Calculated properties

an O vacancy with added F near the interface of amorphous HfO2 on monolayer WSe2 (2.0 Å from interface 1 on the amorphous HfO₂ side) was studied in HSE06+D3(BJ) (remark: one site in one model; shallow levels aren't counted; includes a wider rearrangement of the stack), where its stable charge across the gap of monolayer WSe2 equals 1 e.